HSE06 gives polar orthorhombic (Pca21) Hf0.5Zr0.5O2 with La on 6.25% of the cation sites, Gd on 6.25% of the cation sites and compensating vacancies on 3.12% of the O sites (stress-free, one quasi-random Hf14Zr14La2Gd2O62 cell, single domain, axis 1 the long one and 3 along the polarization as counted from fluorite) (remark: not checked against measurements) an elastic constant C44 of 76 GPa, an elastic constant C55 of 57 GPa and an elastic constant C66 of 94 GPa.
HSE06 predicts that N on O's site near the interface of amorphous Al2O3 on amorphous InGaZn4O7 (2.2 Å into the amorphous InGaZn4O7 from interface 1, at a site bonded to 4 Zn) (remark: one site in one model; includes a wider rearrangement of the stack; this method missed its lab check) has a transition level above valence band of amorphous InGaZn4O7 (+5/+4) of 1.15 eV, a transition level below conduction band of amorphous InGaZn4O7 (+5/+4) of 1.32 eV, a transition level above valence band of amorphous Al2O3 (+5/+4) of 0.94 eV, a transition level below conduction band of amorphous Al2O3 (+5/+4) of 4.49 eV, a transition level above valence band of amorphous InGaZn4O7 (+4/0) of 1.44 eV and a transition level below conduction band of amorphous InGaZn4O7 (+4/0) of 1.04 eV.
r²SCAN ΔSCF predicts that the nearest metal to an H on metal at interstitial H (charge -1) in non-crystalline In-Zn oxide of metal composition In:Zn = 1:5 (remark: not checked against measurements; a learned potential made the glass; some sites aren't minima in HSE06; some sites include a lasting rearrangement of the glass; most sites probably have a lower form) has a scatter (1σ) of the core-level Zn 2p binding-energy shift (over 22 sites where that is Zn) of 0.26 eV.
LDA gives HfO2 (polar orthorhombic Pca2₁) doped with Y on 6.25% of the cation sublattice and charge-balanced by vacancies on 1.56% of O sites (Hf30Y2O63 SQS (one configuration), (001) film strained biaxially by -3%, collective polarization reversal, anions crossing the cation planes, Pbcm-mediated) (remark: not checked against measurements) a switching barrier of 124.0 meV per formula unit, an energy of the reversed state relative to the start, with the dopants left in place of 2.1 meV per formula unit and a spontaneous polarization (half the charge switched along c) of 67.5 μC/cm².
HSE06 on r²SCAN+rVV10 geometries gives polar orthorhombic (Pca21) Hf0.5Zr0.5O2 ((101) film at -2% biaxial strain, one quasi-random Hf16Zr16O64 cell, lowest unconstrained path found for polarization reversal in 32 formula units) (remark: not checked against measurements) a switching barrier of 17.2 meV per formula unit.
PBEsol on r²SCAN geometries gives Zn on Zr's site in amorphous ZrB2 (mean over sites) (remark: not checked against measurements; a learned potential made the glass; only 2 sites gave a value; sites were chosen for an easy hop of the host's atom) a barrier to hop into a neighbouring Zr vacancy of 0.53 eV.
HISS gives an As dopant on a Zr site in monoclinic O2Zr (P2_1/c) (net magnetization 1 μB (q = 0), 0 μB (q = -1)) (remark: one charge is never the lowest (negative U); this method missed its lab check) a transition level above valence band (0/-1) of 2.29 eV and a transition level below conduction band (0/-1) of 3.85 eV.
HSE06 on r²SCAN geometries gives InGaZnO4 (R3m) with Se on 11.1% of the Ga sites (1.4×10²¹ cm⁻³) (crystal with Ga and Zn in separate layers, periodic array of neutral dopants, at the undoped r2SCAN lattice, site symmetry m, no spin-orbit coupling) (remark: not checked against measurements; another form is close in energy, and other methods may prefer it) a shift of the valence band edge on doping (aligned at the host's cores) of -0.002 eV, a spectral weight kept by the valence band edge of 72 %, a share of the valence band edge on Se of 0.2 %, a spin splitting of the valence band edge (minority minus majority) of 0.018 eV, a shift of the conduction band edge on doping (aligned at the host's cores) of 0.356 eV and a spectral weight kept by the conduction band edge of 80 %.
r²SCAN+rVV10 gives AlMe2(OiPr) adsorbed on bare GaAs(110) (coverage 0.74 per nm², intact) a deformation energy of the surface of 0.48 eV, a deformation energy of the adsorbate of 1.01 eV, an interaction energy of the deformed adsorbate and surface of -3.28 eV and a nonlocal dispersion term of the adsorption energy of -0.51 eV.
HSE06 on r²SCAN geometries gives a Ga atom (bonded to 4 O at 1.83 to 1.89 Å) in non-crystalline In-Ga oxide of metal composition In:Ga = 1:5 (defect-free quenched configuration #8) (remark: such values missed their lab check; a learned potential made the glass) a quadrupole coupling C_Q of ⁷¹Ga of 30.1 MHz.
HSE06 ΔSCF on r²SCAN+rVV10 geometries predicts that a surface Al atom (bonded to 5 O, and to Cl of the adsorbate; 0.2 Å below the adsorbate-free surface's top heavy atom; one of 2 alike) beside intact adsorbed HfCl4 on bare α-Al2O3(1-102) (coverage 0.82 per nm²) (remark: its lab check passed, but had no case like this; its calibration, in a metal, may not carry over) has a core-level Al 2p3/2 binding energy (from the vacuum level of the adsorbate-free surface, calibrated to one measured line) of 79.14 eV.
RPBE ΔSCF on r²SCAN+rVV10 geometries predicts that an O atom (bonded to H and C, and to Pd of the surface) of intact adsorbed EtOH on pristine palladium (111) substrate (areal coverage of 0.95 per square nanometer) (remark: not checked against measurements) has a core-level O 1s binding-energy shift (relative to O bonded to H and C in gaseous EtOH, after adding the adsorbate-free surface's work function) of -1.33 eV.
HSE06 predicts that Ga on Al's site near the interface of amorphous Al2O3 on amorphous In3GaZn2O8 (0.6 Å into the amorphous Al2O3 from interface 2, at a site bonded to 5 O, Fermi level at the VBM of amorphous In3GaZn2O8, against α-Ga and fcc Al) (remark: one site in one model; a hybrid's energy for a metal is a doubtful reference; not checked against measurements) has a formation energy (charge 0) of 2.84 eV.
HSE06 gives the Cu–S complex (Cu_Zn–S_O) in zinc oxide ZnO (charge 0, spin 1/2, about Cs symmetry, nucleus: Zn with 3 O at 1.96 Å and 1 S at 2.25 Å, 3.66 Å from the atom with the most spin, mean of 2 alike) (remark: the isotropic part lacks core polarization) a principal ⁶⁷Zn hyperfine value (smallest in size) of -1.98 MHz, a principal ⁶⁷Zn hyperfine value (middle in size) of -2.22 MHz and a principal ⁶⁷Zn hyperfine value (largest in size) of -2.68 MHz.
transition-state theory on HSE06-D3(BJ)//r²SCAN+rVV10 gives the reaction OH* + N2H4 → NHNH2* + H2O (surface group's replacement) on hydroxylated (110) face of rutile SnO2 with 4.7 terminal OH and 4.7 bridging OH per nm² (1.29 nm² surface cell) (remark: not checked against measurements; a spin crossing wasn't calculated; charge probably enters the slab's conduction band, so it's sensitive to the k-mesh and method; its electronic state is in doubt; sensitive to the slab's thickness) a log10 of the rate of crossing the barrier in s⁻¹ (from the gas at 1 Torr, per free site, 100 °C) of -6.9, a log10 of the rate of crossing the barrier in s⁻¹ (from the gas at 1 Torr, per free site, 200 °C) of -5.0, a log10 of the rate of crossing the barrier in s⁻¹ (from the gas at 1 Torr, per free site, 300 °C) of -3.7, a log10 of the rate of crossing the barrier in s⁻¹ (from the gas at 1 Torr, per free site, 400 °C) of -2.8, a log10 of the rate constant of crossing the barrier in s⁻¹ (from the adsorbed state, 100 °C) of -4.0 and a log10 of the rate constant of crossing the barrier in s⁻¹ (from the adsorbed state, 200 °C) of -0.4.
ωB97M-V/SMD//B3LYP-D4 gives the third intermediate (INT3) in the aqueous HF cleavage of the Zr-O bond of Zr(OH)3-OZr(OH)3, a cluster model of ZrO2 (6 further explicit waters, etchant at 1 mol/L, a path on which the metal first binds the new group; at this point: with the bond whole and a new group other than water on the metal) a Zr-O Wiberg bond order (bond to the leaving group) of 0.22, an intrinsic atomic orbital charge on the central Zr of 1.77 e, an intrinsic atomic orbital charge on the leaving O of -0.69 e and a Zr-F Wiberg bond order (new bond) of 0.55.
r²SCAN on r²SCAN+rVV10 geometries gives a C atom (in C3H9Si; bonded to 3 H and Si; one of 3 alike) of the adsorbed product of the step SiMe3(NMe2) → SiMe3* + NMe2* on pristine rhodium (111) substrate (areal coverage of 1.01 per square nanometer) (remark: the product may have lower forms) a Bader charge of C (ground state) of -0.73 e, a Bader charge of C (with the core hole, counting its charge) of -1.40 e and an adsorbate's gain of Bader electrons with the core hole (which overstates the charge transfer) of 0.59.
rev-vdW-DF2 predicts that an ordered monolayer of the alkene C10H20 (Si-H* + R-CH=CH2 → Si-CH2CH2R*, R = octyl) on Si(110) surface whose outermost atoms are each bonded to one terminal H (Γ = 3.19 molecules nm⁻², 2/cell) (remark: this kind of calculation missed its lab check; such changes were mostly too negative) has a change in work function on coating (the step in the vacuum level, with no band bending) of -0.54 eV.
r²SCAN+rVV10 predicts that the etch step Cl2(g) → Cl (held as an anion, near the surface but with no covalent bond to it) + Cl (on the site's neighbour Ge and the site's own Si), with the surface's Ge-Si (the named bond) parted (the first reaction of Cl2 near the Si-Ge dimer bond of (*Ge)2(*GeCl)SiCl) on Si0.5Ge0.5(100)-(2×1), with one Cl on each dimer atom (near the site: one Ge that starts bonded to Cl at 2.16, Si at 2.40, Si at 2.41 and Si at 2.46 Å, 1.22 nm² cell) (remark: one random arrangement of the alloy) has a Cl-Cl distance at the transition state (a bond that the reaction breaks) of 2.11 Å.
one-shot HSE06 on r²SCAN+rVV10 orbitals and geometries predicts that a free-standing HfO2 slab (parent phase: polar orthorhombic Pca21, orientation: (100), cation layers: 6) (c as the polar axis, 2 surface oxygen exchanged one-for-one for NH on each side per 25 Å² cell) (remark: not checked against measurements; the bare film is only metastable) has an energy change from the bare film (per O replaced by NH, taking up NH3 and giving off H2O, negative if favorable) of 1.008 eV.
ωB97X-D3(BJ) predicts that an intermediate of the gas-phase ligand exchange WHF5 + AlH3 → WH2F4 + AlH2F (singlet, with both the old and the new bonds) has an entropy at 298 K and 1 bar relative to the separated reactants of -161.6 J/(mol K), a W-Al distance (additional bond between the two reactants) of 2.93 Å, a W-Al Mayer bond order (additional bond between the two reactants) of 0.19 and a total Hirshfeld charge on the first reactant's atoms of -0.11 e.
HSE06 on r²SCAN geometries gives a Ga atom (bonded to 5 O at 1.89 to 2.07 Å) in amorphous In-Ga-Zn oxide (In:Ga:Zn = 3:1:1) (defect-free, quenched sample 7) (remark: such values missed their lab check; a learned potential made the glass) a quadrupole coupling C_Q of ⁷¹Ga of -15.4 MHz.
LDA on rescaled PBEsol geometries predicts that the step along [1-10] on the (110) surface of MoSi2 (C11b structure, unreconstructed, one layer high, from the vicinal (3 3 -2) surface with terraces 11.7 Å wide, third lowest-energy edge termination in PBEsol at midway chemical potentials, whose least coordinated atom is Mo with 5 neighbours, with 1 fewer Si atom per period than the crystal and its terraces would have) (remark: such dipoles came out smaller than the few measured ones) has a step dipole moment per period (positive if it lowers the work function) of 0.488 D.
dielectric-dependent range-separated hybrid r²SCAN predicts that Ni adatom on free-standing monolayer GaTe (remark: a further charge may be stable) has a most stable charge with Fermi level in mid gap of 0.00 e, a highest stable charge of 1 e and a lowest stable charge of -1 e.